an adlayer of CN on the Al termination of Ni2Al3(10-11) (simulation cell of 1.21 nm² in the surface plane) was studied in rev-vdW-DF2 (remark: not checked against measurements; the surface itself rearranges), where its Ē_f per adsorbate (θ = 9.1 nm⁻², zero of energy: CH4(g), NH3(g), H2(g)) equals 2.42 eV and its Ē_f per adsorbate (θ = 9.9 nm⁻², zero of energy: CH4(g), NH3(g), H2(g)) equals 2.50 eV.
Within RPBE//rev-vdW-DF2, an overlayer of O adatoms on the Al/Cu-terminated θ-phase CuAl2(101) surface (simulation cell of 1.41 nm² in the surface plane) (remark: not checked against measurements; the surface itself rearranges; the thin slab's top layer has slid) is found to have an E_form per adsorbate (mean, 12.8 nm⁻², O2(g) reference) of -3.78 eV.
an adlayer of NH on Ir(100) (1.19 nm² cell) was studied in r2SCAN+rVV10//rev-vdW-DF2 (remark: the surface itself rearranges; at best metastable in rev-vdW-DF2; a forced packing, past saturation), where its ΔEf per adsorbate at 14.3 nm^-2 vs. NH3(g) and H2(g), mean equals 0.58 eV.
Within optB88-vdW//rev-vdW-DF2, an adlayer of dmap on Al/Cu-terminated η2-CuAl(001) (axes b < c < a) (1.48 nm² cell, dmap: 1-dimethylamino-2-propoxide) (remark: not checked against measurements) is found to have an integral formation energy per adsorbate at 0.7 nm⁻² coverage, vs. CH4(g), H2O(g), NH3(g) and H2(g) of 2.04 eV, an integral formation energy per adsorbate at 1.4 nm⁻² coverage, vs. CH4(g), H2O(g), NH3(g) and H2(g) of 2.03 eV, an integral formation energy per adsorbate at 2.0 nm⁻² coverage, vs. CH4(g), H2O(g), NH3(g) and H2(g) of 2.04 eV, an integral formation energy per adsorbate at 2.7 nm⁻² coverage, vs. CH4(g), H2O(g), NH3(g) and H2(g) of 2.20 eV and an integral formation energy per adsorbate at 4.1 nm⁻² coverage, vs. CH4(g), H2O(g), NH3(g) and H2(g) of 2.74 eV.